Task: estimate the B3LYP-D4/C-PCM result for the Si-N cleavage reaction in the SiN_x wet etch by aqueous HF (model cluster Si(NH2)2F-NHSiH3) (with 2 extra explicit water molecules and 1 M etchant, via an associative route) (remark: this method missed its lab check; probably overstates the barrier, as another protonated group would leave first; ωB97M-V's Si-N barriers are far below those from measured etch rates).
Answer: rise in G at 25 °C evaluated between the same two points as the ωB97M-V barrier 63.1 kJ mol⁻¹

Q: What does r2SCAN give for cubic Ta (Im-3m) ([211] tensile deformation with full transverse and shear relaxation)?
A: The E (small strain) is 179 GPa.

Task: estimate the r2SCAN+rVV10 result for ZrO2:Zn (3.12 cat%) in the monoclinic P21/c phase with compensating V_O on 1.56% of sites (polar-phase (001) in-plane lattice, ε∥ = 0%, this phase in its lowest-energy epitaxial orientation, single quasirandom Zr31ZnO63 supercell).
Answer: mean Z* of Zn 2.49 e, mean Z* of Zr 5.27 e and mean Z* of O -2.64 e

Q: What does r2SCAN give for the Hg_Zr defect in monoclinic ZrO2 (P2_1/c) (global-minimum configuration found for each charge state) (remark: not checked against measurements)?
A: The lowest principal value of the defect elastic dipole, q = -2, Fermi energy at the valence-band maximum (expansion positive) is 6.8 eV, the elastic dipole P_mid (intermediate eigenvalue, positive for outward expansion of the crystal), charge -2, EF = VBM is 12.2 eV and the largest principal value of the elastic dipole tensor in charge state -2 with the Fermi level at the VBM (positive for lattice expansion) is 17.9 eV.

Q: What does vdW-DF2 give for adsorbed SiH3Cl on bare Mo(110) (adsorbed as the whole molecule, 0.89 per square nanometre) (remark: at best metastable, as a reacted form is lower in r2SCAN+rVV10)?
A: The min. d(Si–Mo), adsorbate Si to surface Mo is 2.56 Å.

Q: What does B2GP-PLYP-D3(BJ)//ωB97X-D3(BJ) give for gaseous NiO (name: nickel monoxide) (remark: not checked against measurements; spin-contaminated)?
A: The vertical first electron affinity is 1.97 eV.

Task: estimate the ωB97M(2)//PBE0-D3(BJ) result for the gas-phase reaction HfCp2(OEt)2 → HfCp2(OEt) + OEt (remark: not checked against measurements).
Answer: bond dissociation enthalpy at 298 K 425.1 kJ mol⁻¹

Task: estimate the B3LYP-D4/C-PCM result for the aqueous oxidation of the Si-Si bond of Si(SiH3)(OH)2-SiH3 (a cluster model of silicon) by H2O2 with H3O⁺ (3 further explicit waters, etchant at 1 mol/L, its parts already together, multistep oxidation) (remark: this method missed its lab check).
Answer: rise in G at 25 °C evaluated between the same two points as the ωB97M-V barrier 79.3 kJ mol⁻¹

Task: estimate the DD-r2SCAN result for B on Ge's site next to interstitial O in diamond-cubic Ge (Fd-3m) (in its lowest form at each charge).
Answer: lowest principal value of the defect elastic dipole, q = -1, Fermi energy at the valence-band maximum (expansion positive) -6.2 eV, elastic dipole P_mid (intermediate eigenvalue, positive for outward expansion of the crystal), charge -1, EF = VBM -6.1 eV and largest principal value of the elastic dipole tensor in charge state -1 with the Fermi level at the VBM (positive for lattice expansion) 6.8 eV

Task: estimate the PBEsol on HSE06 geometries result for the Co_Hf defect in baddeleyite-type HfO2 (charge -2, spin 3/2, about C1 symmetry, nucleus: O with 2 Hf at 1.98 to 2.05 Å and 1 Co at 2.09 Å, 2.09 Å from the atom with the most spin).
Answer: ¹⁷O hyperfine coupling (Axx + Ayy + Azz)/3 -14.8 MHz, anisotropic part b of the ¹⁷O hyperfine interaction (A∥ = a_iso + 2b) -3.09 MHz, ¹⁷O NQCC -1.65 MHz and atomic spin population (Voronoi partitioning) 0.049 electrons

Q: What does harmonic transition-state theory on rev-vdW-DF2 give for the reaction CH2CHCH2* → CH2CHCH* + H* on Si-terminated CoSi2(111) precovered with 16.1 Si per nm² (1.12 nm² cell) (remark: this method missed its lab check on clean surfaces' barriers)?
A: The log10 of the forward rate constant in s⁻¹ at 200 °C is -0.2, the log10 of the forward rate constant in s⁻¹ at 300 °C is 2.3, the log10 of the forward rate constant in s⁻¹ at 400 °C is 4.1 and the log10 of the site-normalized backward rate constant in s⁻¹ at unit coverages, 300 °C is 2.0.

Q: What does DLPNO-CCSD(T)/CBS//B3LYP-D4 plus ωB97M-V/SMD solvation give for HF-induced splitting of Si(OH)3-OSi(OH)3 (SiO2 model cluster) at its Si–O bond with H3O⁺ as co-reactant under aqueous conditions (3 extra explicit H2O, [preassociated etchant] = 1 M, associative mechanism) (remark: this method missed its lab check)?
A: The overall free-energy barrier ΔG‡ (25 °C, largest climb from the reactants or any earlier minimum) is 66.4 kJ mol⁻¹ and the log10(k_Eyring/s⁻¹) per bond at 25 °C with 1 mol/L pre-associated etchant is 1.2.